We ran HSE06 + SOC on the In0.125Al0.5625Ga0.3125N/Ga0.4375Al0.5625N heterojunction, strained to In0.125Ga0.875N (0001) (remark: this method failed a lab check: barrier for holes) and found that its VBO (In0.125Al0.5625Ga0.3125N − Ga0.4375Al0.5625N) is -0.0409 eV.

We ran DD-RSH-CAM on ScO2 (scandium dioxide) (space group #12) and found that its computed Eg^dir − Eg (DD-RSH-CAM) is 0.15 eV.

When the CoGa (110)/cubic GeTe (100) interface is calculated with r²SCAN+rVV10 with HSE06 band edges (remark: this method failed a lab check: a barrier's change between two metals on one substrate), the n-type Schottky barrier height is 0.159 eV and the p-type Schottky barrier height is 0.123 eV.

When Zr5Ge3 (10-10)/Co2FeAl (110) is calculated with r²SCAN+rVV10, the minimum interfacial distance is 2.45 Å.

We ran r²SCAN+rVV10 with HSE06 band edges on R-3m RbTmO2(0001) on Fm-3m SrSe(100) (remark: 4f levels left out) and found that its VBO (RbTmO2 − SrSe) is 2.38 eV and its CBO (RbTmO2 − SrSe) is 4.56 eV.

We ran r²SCAN+rVV10 on RuAl (100)/GaBO3 (10-11) and found that its minimum interfacial distance is 2.00 Å and its interface dipole is 0.0112 eV.

When a GaN channel with an a-Al0.9P0.1O1.6 dielectric is calculated with r2SCAN (remark: a learned potential made the glass), the gate insulator density ρ_ins is 2.54 g/cm³ and the high-frequency dielectric constant of the insulator is 2.39.

We ran r²SCAN+rVV10 on ordered Sn0.125Ge0.875Te (space group #160) and found that its formation enthalpy is -0.07 eV per atom.

When hexagonal MoTe2 (0001)/La4O4Se3 (110) is calculated with r²SCAN+rVV10, the ideal work of separation is 0.460 J/m^2, the minimum interfacial distance is 3.10 Å and the interface dipole is 0.424 eV.

When a Sb/InP (001) Schottky junction is calculated with r2SCAN, the γ_int is 0.489 J/m^2.

When PbZrO3 (100) grown on Ge (100), coincidence cell 3 is calculated with r²SCAN+rVV10 with HSE06 band edges, the VBO (PbZrO3 − Ge) is -2.11 eV and the CBO (PbZrO3 − Ge) is 0.754 eV.

When HfMo2 (100)/NiAs (10-11) is calculated with r²SCAN+rVV10, the ideal work of separation is 4.31 J/m^2, the minimum interfacial distance is 2.46 Å and the ΔΦ (HfMo2 relative to NiAs) is -1.08 eV.

We ran r²SCAN+rVV10 on Rh (111) on an Y2SiO5 (−111) (X2 oxyorthosilicate structure) substrate and found that its interfacial separation is 2.07 Å.

When Rh2P (100)/tetragonal BaTiO3 (100) is calculated with r²SCAN+rVV10, the minimum interfacial distance is 2.08 Å and the interface dipole is -0.416 eV.

When F-43m AlSb(110) on Cmce BaSiN2(010) is calculated with r²SCAN+rVV10 with HSE06 band edges, the VBO (AlSb − BaSiN2) is -0.582 eV and the CBO (AlSb − BaSiN2) is -3.17 eV.

We ran r²SCAN+rVV10 on Bi3Se4 (0001)/Ru (0001) and found that its ideal work of separation is 2.17 J/m^2, its minimum interfacial distance is 2.43 Å and its ΔΦ (Bi3Se4 relative to Ru) is -0.468 eV.

When BaZrO3 (100)/Sc2O3 (100) is calculated with r²SCAN+rVV10, the ideal work of separation is 2.08 J/m^2, the minimum interfacial distance is 1.97 Å and the interface dipole is 0.636 eV.

We ran r²SCAN+rVV10 on TiN (100)/PbBr2 (100) (remark: this method failed a lab check: work of separation) and found that its ideal work of separation is 0.694 J/m^2.

We ran r²SCAN+rVV10 on Pnma TiSi(001) on F-43m GaP(110) (remark: this method failed a lab check: work of separation) and found that its ideal work of separation is 1.37 J/m^2.

We ran r²SCAN+rVV10 with HSE06 band edges on R-3m PdCoO2(01-12) on Cmc21 Rb2Se3(110) (remark: this method failed a lab check: a barrier's change between two metals on one substrate) and found that its n-type Schottky barrier height is 0.680 eV and its p-type Schottky barrier height is 0.864 eV.

We ran r²SCAN+rVV10 with HSE06 band edges on SiC (110) [F-43m] grown on TiNiSn (110), coincidence cell 2 and found that its VBO (SiC − TiNiSn) is -0.700 eV and its CBO (SiC − TiNiSn) is 0.928 eV.

When RuAl (110) on a ZrO2 (001) (baddeleyite structure) substrate is calculated with r²SCAN+rVV10 with HSE06 band edges, the n-type Schottky barrier height is 1.32 eV.

We ran r²SCAN+rVV10 on P42/ncm AuBr(001) on Fm-3m YN(100) and found that its ideal work of separation is 0.357 J/m^2, its minimum interfacial distance is 3.01 Å and its interface dipole is 0.476 eV.

When SnF4 (001)/PbZrO3 (100), coincidence cell 2 is calculated with r²SCAN+rVV10, the ideal work of separation is 0.494 J/m^2, the minimum interfacial distance is 2.36 Å and the interface dipole is 2.22 eV.

When NdSb (100)/bcc W (100) is calculated with r²SCAN+rVV10, the ideal work of separation is 3.59 J/m^2, the minimum interfacial distance is 2.89 Å and the ΔΦ (NdSb relative to W) is -0.508 eV.

We ran r²SCAN+rVV10 with HSE06 band edges on Na2S (111) grown on Si (100), coincidence cell 2 and found that its VBO (Na2S − Si) is -2.25 eV and its CBO (Na2S − Si) is 0.221 eV.

When Ag (111)/Ni (111) is calculated with r²SCAN+rVV10, the ideal work of separation is 2.82 J/m^2, the minimum interfacial distance is 2.50 Å and the ΔΦ (Ag relative to Ni) is -0.422 eV.

When the ZrIr3 (110)/P (010) interface is calculated with r²SCAN+rVV10 with HSE06 band edges (remark: this method failed a lab check: a barrier's change between two metals on one substrate), the n-type Schottky barrier height is 0.115 eV and the p-type Schottky barrier height is 0.278 eV.

When a-ZrO2 with a Lu3Ti overlayer is calculated with r2SCAN (remark: a learned potential made the glass), the work function of the separated electrode is 3.19 eV and the work of adhesion Wad for rigid separation is 4.86 J/m^2.

When BaCu2O2 (100) grown on Si2N2O (100) is calculated with r²SCAN+rVV10 with HSE06 band edges, the VBO (BaCu2O2 − Si2N2O) is 2.80 eV and the CBO (BaCu2O2 − Si2N2O) is -1.27 eV.

When Li (110)/Co2FeAl (110) is calculated with r²SCAN+rVV10, the ideal work of separation is 2.05 J/m^2, the minimum interfacial distance is 2.41 Å and the ΔΦ (Li relative to Co2FeAl) is -1.56 eV.

When ZnV2O6 (001) grown on ThSe2 (100) is calculated with r²SCAN+rVV10 with HSE06 band edges, the VBO (ZnV2O6 − ThSe2) is -2.41 eV and the CBO (ZnV2O6 − ThSe2) is 0.119 eV.